Task: estimate the HSE06 result for the (Hᵢ + F_O) complex in monoclinic hafnium dioxide [#14] (charge +1, spin 1/2, on the O site with 3 Hf at a mean 2.08 Å, about C1 symmetry, nucleus: Hf with 7 O at 2.06 to 2.25 Å, 3.2 Å from the atom with the most spin) (remark: hardly checked against measurements for such a metal; this charge is never the stable one; the orbital term is left out, and may be large; the isotropic part lacks core polarization).
Answer: ¹⁷⁷Hf Fermi contact hyperfine interaction -18.6 MHz and ¹⁷⁷Hf dipolar HFC A_dip (A∥ = A_iso + 2A_dip) 5.63 MHz

Q: What does PBEsol ΔSCF on r2SCAN+rVV10 geometries give for a Hf atom (bonded to 4 I, and to 3 O of the surface) of intact adsorbed HfI4 on hydroxylated α-Al2O3(0001), with 15.3 bridging OH per nm² (coverage 0.73 per nm²) (remark: its lab check passed, but had no case like this; its calibration, in a metal, may not carry over; less sure for a transition metal in a compound)?
A: The E_B(Hf 4f7/2) (adsorbate-free surface E_vac = 0, calibrated to one experimental line) is 20.87 eV.

Task: estimate the HSE06 result for V_O + N near the interface of a-HfO₂ on a-In₃GaZn₂O₈ (6.4 Å into the a-In₃GaZn₂O₈ from interface 1) (remark: one site in one model; a metastable level; the glass itself may hold the carrier; this method missed its lab check).
Answer: 0/-1 trap level above the valence band edge of amorphous In₃GaZn₂O₈ 1.73 eV

Q: What does scalar-relativistic r2SCAN give for a free pair of neutral rubidium and strontium atoms (zero of energy at infinitely separated atoms, lowest electronic state obtained) (remark: not checked against measurements)?
A: The E_int at R = 1.3 Å is 71.04 eV, the E_int at R = 1.4 Å is 50.78 eV, the E_int at R = 1.5 Å is 36.68 eV, the E_int at R = 1.6 Å is 26.76 eV, the E_int at R = 1.8 Å is 14.63 eV and the E_int at R = 2 Å is 8.335 eV.

Task: estimate the ωB97X-D3(BJ) result for the reaction RhCl(CO)₂(g) + Si₂Cl₆(g) → Rh(SiCl₃)(CO)₂(g) + SiCl₄(g).
Answer: entropy change at 298 K and 1 bar from the separated reactants to the singlet activated complex of step 2 of 2 -194.8 J/(mol K) and ZPE correction to the TS enthalpy relative to the isolated reactants (singlet surface, step 2 of 2) 1.9 kJ mol⁻¹

Task: estimate the optB88-vdW//rev-vdW-DF2 result for the reaction CH3CH2CH2CH2* → CH3CH2CHCH2* + H* on Ru(10-15) (remark: the same calculation in rev-vdW-DF2 missed its lab check).
Answer: activation energy from the adsorbed reactant 0.09 eV

Task: estimate the ωB97M-V//ωB97X-D3(BJ) result for the gas-phase dissociation ZnBr2⁻ → ZnBr⁻ + Br (remark: not checked against measurements).
Answer: dissociation energy D_0 2.74 eV

Task: estimate the detailed balance with unit sticking on rev-vdW-DF2 result for AlH(CH₃)F* on Al/Rh-terminated RhAl(110) (remark: this method missed its lab check on binding energies).
Answer: log10(k_des/s⁻¹) at 200 °C -10.7, log10(k_des/s⁻¹) at 300 °C -5.8 and log10(k_des/s⁻¹) at 400 °C -2.4

Q: What does transition-state theory with Eckart tunneling on ωB97M-V//ωB97X-D3(BJ) give for the gas-phase oxidative addition MoCp2 + Si2H6 → Mo(SiH3)2Cp2 (remark: this method missed its lab check on rates; needs a change of spin, so may be far slower; may be far slower at low pressure; a path in another spin may be far faster)?
A: The log10 of the high-pressure-limit rate constant (cm³ molecule⁻¹ s⁻¹) for the triplet pathway at 100 °C is -21.7, the log10 of the high-pressure-limit rate constant (cm³ molecule⁻¹ s⁻¹) for the triplet pathway at 200 °C is -20.2, the log10 of the high-pressure-limit rate constant (cm³ molecule⁻¹ s⁻¹) for the triplet pathway at 300 °C is -19.1 and the log10 of the high-pressure-limit rate constant (cm³ molecule⁻¹ s⁻¹) for the triplet pathway at 400 °C is -18.4.

Task: estimate the r2SCAN-D4//ωB97X-D3(BJ) result for the gas-phase dissociative ionization e⁻ + TaF4(NHMe) → TaF3(NHMe) + F⁺ + 2 e⁻ (remark: not checked against measurements).
Answer: thermochemical reaction threshold ΔE(0 K) 23.87 eV

Q: What does RPA+rSE@PBEsol//r2SCAN+rVV10 give for HF on the (101) surface of α-cristobalite SiO₂ carrying 4.9 Si–H groups per nm² (non-dissociative adsorption, θ = 0.61 nm⁻²) (remark: not checked against measurements)?
A: The ΔE_ads (negative means binding) is -0.31 eV.

Q: What does r2SCAN-D4//PBE0-D3(BJ) give for the gas-phase reaction NiF2 → NiF + F (remark: the program warned about an electronic state)?
A: The molar enthalpy of reaction at 298 K is 515.5 kJ mol⁻¹.

Task: estimate the HSE06 on r2SCAN geometries result for an In atom (bonded to 5 O; 3.99 Å from the defect) at interstitial H (charge +1; as a hydroxyl; nearest metals Zn at 2.5 Å, In at 2.6 Å, In at 2.7 Å, In at 2.9 Å and In at 3.2 Å) in a-InGaZnO (In:Ga:Zn = 2:1:1) (remark: such values missed their lab check, which had only other elements; a learned potential made the glass).
Answer: quadrupole coupling constant C_Q of ¹¹⁵In -206 MHz

Task: estimate the r2SCAN + T-matrix and Boltzmann transport result for the Zn_C defect in 4H-silicon carbide (4H polytype, hexagonal carbon site, q = +1, 3 unpaired spins, without phonon-carrier scattering, defect density 1e20 cm⁻³, orientation-averaged) (remark: this method missed its lab check on dopants that give free carriers; the defect's scattering is probably a little low; leaves out scattering by the defect's spin or reorientation).
Answer: lattice thermal conductivity at room temperature with defect scattering from force-constant changes only 232 W/mK

Task: estimate the optB88-vdW//rev-vdW-DF2 result for the conversion of adsorbed Ir(CH₂CHCH₂)(CO)₃ and adsorbed oxygen into adsorbed Ir(CH₂CHCH₂)(CO)₂ and adsorbed CO₂ on Ir(211) (remark: the same calculation in rev-vdW-DF2 missed its lab check; a lower path, on which other bonds change too, may exist; the barrier may be far too high, as the path may not begin at the reactant's lowest pose; only an estimate, as no saddle converged).
Answer: E_TS − E_IS, with the reactants adsorbed separately as the initial state 1.72 eV

Q: What does DD-PBE0 give for oxygen interstitial defect in a-Ga-Zn-O, Ga/Zn = 1/2 (at a site where it rests at charge 0 as a peroxide ion, with O bonded to Zn at 1.97 Å, Ga at 2.21 Å, Zn at 2.24 Å, and O bonded to Zn at 1.93 Å, Zn at 2.00 Å) (remark: a learned potential made the glass; not checked against measurements, and a related check on crystals missed; one site in one model; includes a lasting rearrangement of the glass)?
A: The (0/−2) defect level below the bottom of the conduction band is 1.66 eV and the (0/−2) defect level above the top of the valence band is 2.32 eV.

Q: What does r2SCAN + defect scattering theory give for the Si_Al defect in IrAl [#221] (remark: not checked against measurements)?
A: The residual resistivity per atomic percent in the dilute limit is 1.10 μΩ cm per at.%.

Q: What does transition-state theory on optB88-vdW//r2SCAN+rVV10 give for bis(cyclopentadienyl)dihydridomolybdenum adsorbed on a full inhibitor layer of acetic acid (bound by AcOH → C2H3O2* + ½ H2; 7.4 per nm²), less one molecule per cell, on W (110), bare (1.48 nm² surface unit cell) (remark: not checked against measurements; with estimated vibrations)?
A: The log10 of the rate constant for non-dissociative desorption in s⁻¹ at 150 °C is 11.7 and the log10 of the rate constant for non-dissociative desorption in s⁻¹ at 250 °C is 12.7.

Q: What does r2SCAN ΔSCF on r2SCAN+rVV10 geometries give for a C atom (in CH3; bonded to 3 H, and to 3 Co of the surface; one of 2 alike) of reacted GaMe3 (split into CH3Ga (on Co) and 2 × CH3 (on Co)) on bare (0001)-oriented cobalt surface (at a coverage of 1.19/nm²) (remark: its lab check passed, but had no case like this; other products may be lower)?
A: The carbon 1s electron binding energy below the Fermi level after calibration against a single experimental peak is 283.86 eV.

Q: What does r2SCAN+rVV10 give for a surface O atom (bonded to H and Zr, and to Hf of the adsorbate; 0.4 Å above the adsorbate-free surface's top heavy atom) beside the adsorbed product of the step O-H* + HfCl4 → O-HfCl3* + HCl on hydroxylated m-ZrO₂(1̄11) at a bridging OH coverage of 4.5 nm⁻² (at a coverage of 0.75/nm²) (remark: the product may have lower forms)?
A: The bond distance R(O–H) is 0.96 Å, the bond distance R(O–Zr) is 2.17 Å and the substrate–adsorbate bond distance d(O–Hf) is 2.06 Å.

Q: What does rev-vdW-DF2//r2SCAN+rVV10 give for atomic O adsorbed on hydroxylated wurtzite ZnO(0001), with 5.6 bridging OH per nm² (surface coverage 0.92 /nm²) (remark: not checked against measurements; the slab has an unscreened polarization field; a bond of the surface opens)?
A: The ΔE_ads (negative means binding) is -2.75 eV and the adsorption energy referenced to half a gas-phase O₂ molecule is 0.33 eV.

Task: estimate the r2SCAN+rVV10 result for the reaction Si-Si + H2O → Si-OH + H-Si of one molecule with one Si-Si bond in amorphous hydrogenated silicon with 10 at.% hydrogen content (simulated as H₁₂Si₁₀₈) (attack on Si bonded to 4 Si at one representative 2.37 Å bond, displacing Si bonded to 4 Si at 90°, 96° and 116° to the breaking bond) (remark: not checked against measurements; a learned potential made the glass; some cells of the glass have a lower form).
Answer: ΔE(free molecule + empty glass → pre-reaction complex) 1.40 eV

Task: estimate the HSE06 ΔSCF result for an N atom (bonded to 4 Ga at 1.92 to 1.99 Å; 2.4 Å from the defect's centre; 6.0 Å into the GaN from the interface at the N face (000-1) of GaN) at interstitial H (charge -1; 4.6 Å into the GaN from the interface at the N face (000-1) of GaN) in a stack of polar-oriented GaN with SiO₂ overlayers (remark: atoms' shifts narrowly missed their lab check; one small model of the interface).
Answer: N 1s CLS vs. the mean BE in the defect-free GaN interior -0.55 eV

Task: estimate the ωB97M-V/SMD//B3LYP-D4 result for the reaction of H₂O with Si(OH)₂(OSiH₃)₂ in water to give SiH₃(OH) and Si(OH)₃(OSiH₃) (pure water as a continuum only, non-dissociated solutes at 1 mol/L) (remark: checked against only a few measurements).
Answer: ΔG of reaction (25 °C) 6.2 kJ mol⁻¹ and electronic energy change of the reaction 19.2 kJ mol⁻¹

Task: estimate the PBE0-D3(BJ) result for the gas-phase reaction AlH2(OtBu) → AlH + tBuOH.
Answer: magnitude of the imaginary frequency at the transition state 1521 1/cm, transition-state Al-H bond length (bond being broken) 1.725 Å, transition-state Al-O bond length (bond being broken) 1.830 Å and d(O-H) of the forming bond in the transition state 1.307 Å

Task: estimate the ωB97M-V with measured sublimation enthalpies result for molybdenum growth via MoO₂I₂(gas) + 3/2 HCHO(gas) → Mo(solid) + 3/2 CO₂(gas) + 1/2 H₂O(gas) + 2 HI(gas) (remark: this method missed its lab check).
Answer: 298 K reaction enthalpy -1.82 eV

Q: What does r2SCAN+rVV10 give for the etch step F2(g) → F (on a further Si and a further Si) + F (on its neighbour Si), with the surface's Si-Si parted (the first reaction of F2 near the Ge-Si dimer bond of (*Si)2(*SiH)GeH; Ge in place of the reacting Si atom) on dimer-reconstructed Si(100)-(2×1) surface with each dimer atom capped by one H (surface unit cell of 1.18 nm²)?
A: The zero-point vibrational energy correction to the reaction energy, separated reactants to product is 0.04 eV.

Task: estimate the PBEsol + Boltzmann transport result for V₃B₂ [#127] (remark: the same calculation in r2SCAN missed its lab check).
Answer: electron-phonon resistivity at 373 K along [100] 15.5 μΩ·cm, ρ_ph along the c axis at 373 K 9.10 μΩ·cm and direction-averaged phonon-limited resistivity at 373 K 12.6 μΩ·cm

Task: estimate the PBEsol result for wurtzite Al₀.₇₅Sc₀.₂₅N alloyed with Mg at 4.17% of the metal sites and O at 4.17% of the non-metal sites (zero pressure, single Al₃₄Sc₁₂Mg₂N₄₆O₂ SQS realization, lowest switching path found with all atoms free to move independently, 48 f.u.) (remark: not checked against measurements).
Answer: ferroelectric switching energy barrier 68.7 meV per formula unit

Q: What does LDA on r2SCAN geometries give for the intrinsic stacking fault on (111) in ZnSe [F-43m] (under 3% tensile strain along the plane's normal, counting the work against that constant stress) (remark: not checked against measurements)?
A: The planar fault energy is 16.2 mJ/m².

Q: What does r2SCAN+rVV10 give for w-AlN:Lu with Lu at 4.17% of cation sites (no applied stress, one quasirandom Al₄₆Lu₂N₄₈ supercell, single-domain homogeneous reversal by way of the h-BN-type structure) (remark: not checked against measurements)?
A: The ferroelectric switching energy barrier is 217.5 meV per formula unit, the ΔE between final and initial polarization states, E_final − E_initial, with dopants kept on their original sites is 0.0 meV per formula unit and the P_s = ΔP/2 along the c axis is 132.0 μC/cm2.

Task: estimate the r²SCAN result for an O atom (neighbours Ga at 1.88 Å (which has 5 O), Ga at 1.89 Å (4 O), Ga at 1.90 Å (4 O); 3.65 Å from the defect) at an O vacancy holding one H (charge +1; as H on metal; the missing O was bonded to 2 Ga and 1 Zn; nearest metals Ga at 1.9 Å, Ga at 2.0 Å, Ga at 3.2 Å, Ga at 3.3 Å and Zn at 3.5 Å) in Ga-Zn-O in the amorphous phase (Ga:Zn at. ratio 5:1) (remark: not checked against measurements; a learned potential made the glass; without the cell's charged background, about 0.2 eV higher per unit of positive charge; with the core hole its sign may differ).
Answer: O 1s XPS binding energy shift (initial-state approximation) referenced to the mean of all O sites in the defect-free film 0.19 eV and initial-state contribution to the O 1s binding energy shift, referenced to the same atom with no defect present -0.75 eV